DFT results

rutile TiO2 with 1 Zn_Ti and 2 H_i per 8-f.u. cell, most stable configuration found, cell and ions fully relaxed, Cm symmetry, ideal rutile axes (a ≤ b)
functional: PBEsol on r2SCAN+rVV10 geometries
remark: not checked against measurements
mean Born effective charge of O along a: -2.66 e
mean Born effective charge of O along b: -2.70 e
mean Born effective charge of O along c: -3.23 e
mean Born effective charge of H along a: 0.80 e
mean Born effective charge of H along b: 0.53 e
mean Born effective charge of H along c: 0.41 e

aqueous [Zn(CH2N5)(OH)(H2O)2], distorted tetrahedral, singlet, ligand bound by 1 ring N; ligand, in any protonation state: 5-aminotetrazolate
functional: ωB97M-V/SMD//B3LYP-D4 with no outer waters
Wiberg bond order from Zn to the ligand's ring N: 0.21
Wiberg bond order from Zn to hydroxide: 0.27
Wiberg bond order from Zn to water: 0.11

the aqueous cleavage of the Si-O bond of Si(OH)3-OSO2OH (a cluster model of SiO2 in sulfuric acid) by OH⁻, 3 further explicit waters, etchant at 1 mol/L, associative path
functional: PBE0-D3(BJ)/SMD//B3LYP-D4
remark: this method missed its lab check; the change with temperature is unreliable
log10 of the Eyring rate per bond in s⁻¹ (80 °C, 1 mol/L of etchant): 6.2

pair of neutral B and Ne atoms in vacuum, lowest-energy electronic state found
functional: scalar-relativistic r2SCAN
highest occupied orbital energy (0.05 Å apart): -6.80 eV
highest occupied orbital energy (0.07 Å apart): -6.08 eV
highest occupied orbital energy (0.1 Å apart): -5.67 eV
highest occupied orbital energy (0.125 Å apart): -5.49 eV
highest occupied orbital energy (0.15 Å apart): -5.55 eV
highest occupied orbital energy (0.2 Å apart): -5.34 eV

amorphous InGaZnO4 surface with OH at an areal density of 6.9 nm⁻², Cl atom (in Cl4HOSi2; bonded to Si; one of 4 alike) of the adsorbed product of the step O-Si(SiCl3)Cl2* + H2O → O-Si(SiCl3)Cl(OH)* + HCl (earlier: Si2Cl6 binds at O-H and loses Cl as HCl; SiCl3 = trichlorosilyl), θ = 0.86 nm⁻²
functional: HSE06 ΔSCF on r2SCAN+rVV10 geometries
remark: its lab check passed, but had no case like this; one small patch, and a learned potential made the glass; the surface is metastable, as it has a lower form; the product may have lower forms
core-level Cl 2p3/2 binding energy (from the vacuum level of the adsorbate-free surface, calibrated to one measured line): 205.19 eV

HfO2 (monoclinic, P21/c), pinned to the (001) surface mesh of the polar phase at +1% biaxial strain, own lowest-energy film orientation
functional: DFT-LDA
remark: not checked against measurements
energy relative to the polar Pca21 film: -49.4 meV per formula unit

a-In–Ga–Zn–O with cation ratio In:Ga:Zn = 1:1:2, O atom (neighbours Zn at 1.90 Å (which has 3 O), Zn at 1.98 Å (4 O), Zn at 2.00 Å (4 O), In at 2.24 Å (6 O); 2.55 Å from the defect) at an O vacancy (charge +2; the missing O was bonded to 2 In and 2 Zn; nearest metals Zn at 2.1 Å, In at 2.1 Å, In at 2.5 Å, Zn at 2.7 Å and Zn at 3.3 Å)
functional: LAK on r2SCAN geometries
remark: such values missed their lab check; a learned potential made the glass; the sign means little, as η is near 1
quadrupole coupling C_Q of ¹⁷O: -1.43 MHz
field-gradient asymmetry η: 0.97

m-ZrO2 (010) slab in vacuum (P21/c, 6 cation layers), exchange of one O for 2 F on both faces, 2 per face per 27 Å² cell
functional: LDA on r2SCAN+rVV10 geometries
remark: not checked against measurements
surface energy (mean of both faces, relative to the crystal and free HF and H2O at 0 K): -1.1 J/m2
energy relative to the bulk monoclinic (P21/c) phase and free HF and H2O at 0 K: -318.1 meV per cation
energy change from the bare film (per O replaced by 2 F, taking up HF and giving off H2O, negative if favorable): -2.276 eV
magnitude of the difference between its faces' vacuum levels: 0.00 eV

a-In–Ga–Zn–O with cation ratio In:Ga:Zn = 5:1:6, O atom (bonded to 2 In and 1 Zn; 2.59 Å from the defect) at interstitial H (charge -1; as H on metal; nearest metals Zn at 1.7 Å, In at 2.0 Å, In at 2.6 Å, Zn at 3.0 Å and Ga at 3.1 Å)
functional: DFT (r2SCAN)
remark: not checked against measurements; a learned potential made the glass; usually not the lowest form at this charge; without the cell's charged background, about 0.2 eV higher per unit of positive charge; with the core hole its sign may differ
initial-state O 1s binding-energy shift (relative to its element's mean in the defect-free film): -0.15 eV
initial-state O 1s binding-energy shift (relative to the same atom without the defect): 0.11 eV

a-In–Ga–Zn–O with cation ratio In:Ga:Zn = 10:1:1, O atom (bonded to 3 In and 1 Zn; 3.58 Å from the defect) at an O vacancy (charge 0; the missing O was bonded to 3 In; nearest metals In at 2.0 Å, In at 2.1 Å, In at 2.3 Å, In at 2.9 Å and Zn at 3.2 Å)
functional: DFT (r2SCAN)
remark: such values missed their lab check; a learned potential made the glass; it may ionize in a larger cell
quadrupole coupling C_Q of ¹⁷O: 3.33 MHz
field-gradient asymmetry η: 0.27

Ir(s) in Fm-3m, etch reaction Ir(s) + 2 HCl(g) + CO(g) → IrCl2(CO)(g) + H2(g)
functional: r2SCAN+rVV10
overall reaction energy per atom removed: 1.22 eV

gas-phase dissociation Ru(CO)4(thf) → Ru(CO)3(thf) + CO, thf: tetrahydrofuran
functional: ωB97M-V//ωB97X-D3(BJ)
remark: not checked against measurements
bond dissociation energy at 0 K: 1.05 eV

clean Si(111)-2×2 with adatoms, band of the Si-H stretch of SiH bonded to four Si (one mode per cell) at the reacting site after the step SiH4(g) → SiH3* + H* (at an adatom and the nearest rest atom (bare Si and bare Si)), 1.5 nm² cell
functional: DFT (PBEsol)
remark: the product may have lower forms
harmonic wavenumber: 2048 cm-1

gas-phase reaction SiH3(CH2Ph) → SiH2 + toluene
functional: PBE0-D3(BJ)
remark: the same calculation in ωB97M-V missed its lab check
activation enthalpy at 298 K (one step): 273.4 kJ/mol
activation entropy at 298 K and 1 bar (one step): 9 J/(mol K)

(0001) plane of graphite, one impact of a neutral 36 eV Ar atom, at normal incidence, aiming point 0.1 Å from the center of the largest gap between surface atoms, line of incidence 1.32 and 1.36 Å from two surface C atoms, substrate at 0 K, depths relative to the highest substrate atom, positive into the substrate
functional: r2SCAN molecular dynamics
remark: one trajectory, not a mean
gain in potential energy (at 1 fs): -0.02 eV
gain in potential energy (at 5.9 fs): 0.46 eV
gain in potential energy (at 10.9 fs): 3.80 eV
gain in potential energy (at 16.6 fs): 15.01 eV
gain in potential energy (at 19.4 fs): 20.05 eV
gain in potential energy (at 37.2 fs): 20.94 eV

reaction CH3C* → CH3* + C* on Si-terminated hexagonal MoSi2(10-11)
functional: rev-vdW-DF2
C-C distance in the transition state (breaking bond): 2.00 Å
magnitude of the transition state's imaginary frequency (rigid slab): 496 cm-1
net Bader charge on the adsorbate in the transition state: -2.04 e
zero-point correction to the forward barrier: -0.08 eV

ligand-loss step Al(CH3CH(CH2)CH3)3I(ad) → Al(CH3CH(CH2)CH3)2I(ad) + CH3CH(CH2)CH3(ad) on the Al-terminated Al3Ta(110) slab
functional: r2SCAN+rVV10//rev-vdW-DF2
remark: this method puts whole depositions too far uphill
reaction energy (each species adsorbed separately): -0.49 eV

clean Si0.5Ge0.5(001)-2×1, strained to the lattice of Si (−2.0%), reaction BH3(g) → BH2* + H* (dissociative adsorption) at the two atoms of one dimer (bare Ge and bare Ge), 2.36 nm² cell
functional: RPBE//r2SCAN+rVV10
remark: not checked against measurements; one random arrangement of the alloy
adsorption energy before reaction (negative if bound): -0.86 eV
reaction energy (from the separated reactants to the product): -0.78 eV

reaction 2 Ni(acac)2(g) + SiCl4(g) + 4 H2(g) → Ni2Si(s) + 4 CH3C(O)CHCCH2(g) + 4 HCl(g) + 4 H2O(g), acac: acetylacetonate
functional: optB88-vdW//rev-vdW-DF2
remark: this method missed its lab check, putting depositions too far uphill
electronic reaction energy: 8.69 eV
reaction free energy with each gas at 1 bar (200 °C): 3.71 eV
reaction free energy with each gas at 1 bar (300 °C): 2.70 eV
reaction free energy with each gas at 1 bar (400 °C): 1.70 eV

V_O in a-In-Ga-Zn-O (In:Ga:Zn = 1:1:4), N = 156 atoms, sample 1, EF − E_CBM = 0, with respect to ½O2
functional: HSE06 (relaxed in HSE06)
remark: a learned potential made the glass; not checked against measurements
formation energy at the most stable site (charge +2): 2.24 eV
formation energy at the most stable site (charge 0): 2.28 eV

orthorhombic-phase (100) Hf0.5Zr0.5O2 on top of a-SiO2, model's 57 O atoms bonded to two Si in the amorphous SiO2 in a stack
functional: PBEsol on HSE06 geometries
remark: atoms' shifts narrowly missed their lab check; one small model of the interface; the alloy is an ordered stand-in; includes this model's interface dipole
mean initial-state O 1s binding-energy shift (relative to the mean line inside the orthorhombic Hf0.5Zr0.5O2): 0.06 eV
lowest initial-state O 1s binding-energy shift (relative to the mean line inside the orthorhombic Hf0.5Zr0.5O2): -0.40 eV
highest initial-state O 1s binding-energy shift (relative to the mean line inside the orthorhombic Hf0.5Zr0.5O2): 0.58 eV

amorphous SiO2 surface with OH at an areal density of 4.1 nm⁻², C atom (in a molecule with no bond to the surface; bonded to H, 2 C and Hf; one of 5 alike) of intact adsorbed HfCp(NMe2)3, θ = 0.69 nm⁻²
functional: r2SCAN ΔSCF on r2SCAN+rVV10 geometries
remark: not checked against measurements; one small patch, and a learned potential made the glass; the surface is metastable, as it has a lower form; at best metastable, as a reacted form is lower
core-level C 1s binding-energy shift (relative to C bonded to H, 2 C and Hf in gaseous HfCp(NMe2)3): 0.64 eV
initial-state part of the C 1s shift (relative to C bonded to H, 2 C and Hf in gaseous HfCp(NMe2)3): 1.11 eV
final-state (screening) part of the C 1s shift (relative to C bonded to H, 2 C and Hf in gaseous HfCp(NMe2)3): -0.47 eV

gas-phase oxidative addition of CH3CH2I to RhCl(CO) to form Rh(C2H5)ClI(CO)
functional: PBE0-D3(BJ)//ωB97X-D3(BJ)
remark: the same calculation in ωB97M-V missed its lab check on activation energies; backside and radical paths weren't searched
activation enthalpy at 298 K (from separated reactants, triplet path): 26.5 kJ/mol

amorphous In2O3, In atom (bonded to 5 O at 2.02 to 2.21 Å), defect-free, quenched sample 1
functional: HSE06 on r2SCAN geometries
remark: such values missed their lab check, which had only other elements; a learned potential made the glass
quadrupole coupling C_Q of ¹¹⁵In: 210 MHz